Computed values

Within LDA, Sc2YN3 (space group P21/m) (remark: doubtful: it includes the strain energy of another functional's geometry) is found to have a ΔH$_f$ of -2.2 eV/atom. Within PBEsol, FeCoSi$_2$ (space group #123) is found to have a ΔH$_f$ of -0.6 eV/atom. Within vdW-DF2, PbHg$_3$S$_2$Te$_2$ (space group #160) is found to have a ΔH$_f$ of 0.0 eV/atom. Within TM, Ca$_2$LaP$_2$ (space group #166) (remark: doubtful: it includes the strain energy of another functional's geometry) is found to have a ΔH$_f$ of -1.1 eV/atom. Within PBEsol, Sn$_2$Ge$_7$Si (space group #44) is found to have a ΔH$_f$ of 0.0 eV/atom. Within PBEsol, Hf$_2$RhCu (space group #123) is found to have a ΔH$_f$ of -0.5 eV/atom. Hf$_2$SnTiO$_8$ (space group #35) was studied in r2SCAN, where its ΔH$_f$ equals -3.1 eV/atom. Ga$_5$B$_3$N$_6$As$_2$ (space group #156) was studied in PBEsol, where its ΔH$_f$ equals -0.2 eV/atom. Within RPA@PBEsol, Mn$_2$IrSn (space group #216) (remark: not the ground state; doubtful: it includes the strain energy of another functional's geometry) is found to have a ΔH$_f$ of -0.2 eV/atom. Sn$_2$S$_3$ (space group #166) was studied in LDA, where its ΔH$_f$ equals -0.5 eV/atom. When Sn2S3 (Pnma) is measured, the formation enthalpy is -63 kcal/mol (298 K). Within LDA, CaAu$_2$GeS$_4$ (space group #23) (remark: doubtful: it relaxed to a cell whose proportions differ from the given one's by over 8%) is found to have a ΔH$_f$ of -0.8 eV/atom. RbAcSe2 (space group P63/mmc) was studied in optB86b-vdW, where its ΔH$_f$ equals -1.8 eV/atom. Within HSE06, Be$_2$Si$_2$BiSb$_3$ (space group #5) is found to have a ΔH$_f$ of 0.1 eV/atom. Within PET-OMAD-S (machine-learned potential), Ga$_2$AlInN$_2$As$_2$ (space group #6) is found to have a ΔH$_f$ of -0.3 eV/atom. IrAl$_2$ (space group #71) was studied in r2SCAN (remark: doubtful: it includes the strain energy of another functional's geometry), where its ΔH$_f$ equals -0.8 eV/atom. Within RPA@r2SCAN, SrZnO$_2$ (space group #63) is found to have a ΔH$_f$ of -2.4 eV/atom. HfSc$_2$Au (space group #123) was studied in r2SCAN, where its ΔH$_f$ equals -0.4 eV/atom. Within r2SCAN, BaP (space group P-6m2) is found to have a ΔH$_f$ of -1.2 eV/atom. Within r2SCAN+rVV10, Ti$_2$SSe$_2$Te (space group #156) is found to have a ΔH$_f$ of -1.3 eV/atom. HfMgB4 (space group P6/mmm) (2 + 2 superlattice) was studied in PBEsol, where its ΔH$_f$ equals -0.6 eV/atom. Within OFR2, La$_2$PtAu (space group #166) is found to have a ΔH$_f$ of -1.0 eV/atom. Within r2SCAN, Ba$_2$CaSrNb$_2$O$_9$ (space group #164) is found to have a ΔH$_f$ of -3.1 eV/atom. Within LDA, Si$_2$Al$_3$ (space group #166) is found to have a ΔH$_f$ of 0.1 eV/atom. Within LDA, CaAlIn (space group #139) is found to have a ΔH$_f$ of -0.4 eV/atom. Within SCAN+rVV10, Ca$_2$CdTe$_3$ (space group #164) is found to have a ΔH$_f$ of -1.3 eV/atom. V6GeSn (space group Pm-3) was studied in rVV10 (remark: doubtful: it includes the strain energy of another functional's geometry), where its ΔH$_f$ equals -0.1 eV/atom. Within HSE06, AgCuZnSiSe$_4$ (space group #82) is found to have a ΔH$_f$ of -0.5 eV/atom. Within r2SCAN-L, YPd$_2$B$_2$C (space group #139) is found to have a ΔH$_f$ of -0.5 eV/atom. Within LDA, ScZrP$_2$ (space group #141) (remark: doubtful: it includes the strain energy of another functional's geometry) is found to have a ΔH$_f$ of -1.6 eV/atom. Within WC, GaB2P3 (space group P3m1) is found to have a ΔH$_f$ of -0.2 eV/atom. Sc$_3$NiAl$_3$Si$_2$ (space group #189) was studied in rSCAN (remark: doubtful: it includes the strain energy of another functional's geometry), where its ΔH$_f$ equals -0.8 eV/atom. Within PBEsol+D3, SrAuZn2Ga (space group I4mm) (remark: doubtful: it includes the strain energy of another functional's geometry) is found to have a ΔH$_f$ of -0.4 eV/atom.